According to HSE06 ΔSCF on r2SCAN+rVV10 geometries, a surface Zr atom (bonded to 6 O, and to Cl of the adsorbate; 1.7 Å below the adsorbate-free surface's top heavy atom) beside reacted Cl2 (split into Cl (on Zr) and ClHO (with OH from the slab, on Zr)) on hydroxyl-covered monoclinic ZrO2(-111) with a bridging OH density of 4.5 × 10¹⁴ cm⁻² (θ = 0.75 nm⁻²) (remark: its lab check passed, but had no case like this; its calibration, in a metal, may not carry over; other products may be lower; less sure for a transition metal in a compound) has a binding energy E_b of the zirconium 3d5/2 level with respect to the vacuum level of the surface without adsorbates (calibrated to one measured line) of 186.17 eV.